formula; space group; case; theory; result
Rb2Be8As5P; P2/m; -; PET-MAD-S 1.6 (machine-learned potential); bulk modulus B_0 58 GPa
Pt1 Se8 Sn2 Ti1; P3m1; neutral interstitial O (O_i), 36-atom host supercell; HSE06 hybrid DFT; "calculated max. energy gap near E_F 0.385 eV; calculated gap between the highest occupied and lowest unoccupied levels 0.385 eV"